{"formula": "BiInS3", "case": "sheet, on the lattice of BiInSe3", "xc": "HSE06+D4", "remark": "doubtful", "CBM depth below vacuum [eV]": 5.0}
{"formula": "BiSb3Se3Te3", "case": "freestanding sheet, in-plane uniaxial ε = +2%, ⊥ shortest lattice translation", "xc": "PBE+D3(BJ)", "remark": "doubtful", "CBM depth below vacuum [eV]": 4.9}
{"formula": "YCl3", "case": "freestanding sheet", "xc": "revTPSS", "CBM depth below vacuum [eV]": 3.2}
{"formula": "SnZrS4", "case": "sheet", "xc": "revPBE", "CBM depth below vacuum [eV]": 6.1}
{"formula": "PbCl2", "case": "freestanding sheet, +0.5% uniaxial strain along the shortest lattice vector", "xc": "PBEsol", "CBM depth below vacuum [eV]": 4.3}
{"formula": "ordered Ta0.5Nb0.5SeSI2", "case": "freestanding sheet, in-plane uniaxial ε = +0.75%, ⊥ shortest lattice translation", "xc": "LDA", "CBM depth below vacuum [eV]": 4.0}
{"formula": "Sb2SeTe2", "case": "freestanding sheet, +2% uniaxial strain along the shortest lattice vector", "xc": "HSE06@PBE", "CBM depth below vacuum [eV]": 4.4}
{"formula": "GaS", "case": "freestanding sheet", "xc": "PBE+D3", "CBM depth below vacuum [eV]": 4.0}
{"formula": "Ge2SSe", "case": "sheet", "xc": "r2SCAN", "remark": "doubtful: it relaxed to a cell whose proportions differ from the given one's by over 8%", "CBM depth below vacuum [eV]": 3.3}
{"formula": "GeBi2Se2Te2", "case": "sheet", "xc": "PBE0@PBE", "remark": "doubtful", "CBM depth below vacuum [eV]": 4.7}
{"formula": "NiMgCl4", "case": "freestanding sheet", "xc": "PBE", "CBM depth below vacuum [eV]": 5.4}
{"formula": "BAs", "case": "freestanding sheet", "xc": "LDA", "CBM depth below vacuum [eV]": 4.3}
{"formula": "BiSnSbTe4", "case": "freestanding sheet, biaxial strain ε_∥ = -1.5%", "xc": "PBE0@PBE", "CBM depth below vacuum [eV]": 3.8}
{"formula": "VSeTe", "case": "sheet, -0.5% biaxial strain in its plane", "xc": "PBE", "CBM depth below vacuum [eV]": 5.0}
{"formula": "GeSe", "case": "freestanding sheet, biaxial strain ε_∥ = -3%", "xc": "r2SCAN", "CBM depth below vacuum [eV]": 3.3}
{"formula": "ordered Mo0.5W0.5STe", "case": "freestanding sheet", "xc": "PBE", "remark": "doubtful", "CBM depth below vacuum [eV]": 3.2}
{"formula": "BiSbSe3", "case": "sheet", "xc": "HSE06@PBE", "remark": "doubtful", "CBM depth below vacuum [eV]": 4.7}
{"formula": "ordered SiAs0.5P0.5", "case": "freestanding sheet, biaxial strain ε_∥ = -1%", "xc": "PBE", "CBM depth below vacuum [eV]": 3.8}
{"formula": "MoO3", "case": "freestanding sheet", "xc": "HSE06@PBE", "CBM depth below vacuum [eV]": 6.3}
{"formula": "AlN", "case": "sheet, +1.6% uniaxial strain along a shortest lattice vector, other dimensions held", "xc": "PBEsol", "CBM depth below vacuum [eV]": 2.5}
{"formula": "AlBAs2", "case": "sheet", "xc": "PBE", "CBM depth below vacuum [eV]": 3.8}
{"formula": "Sn3S4Se2", "case": "freestanding sheet, biaxial strain ε_∥ = +1.5%", "xc": "PBEsol", "remark": "doubtful", "CBM depth below vacuum [eV]": 5.2}
{"formula": "Bi3SbSe6", "case": "freestanding sheet", "xc": "LDA", "CBM depth below vacuum [eV]": 5.3}
{"formula": "Bi2Se3", "case": "sheet", "xc": "HSE06@PBE", "CBM depth below vacuum [eV]": 5.0}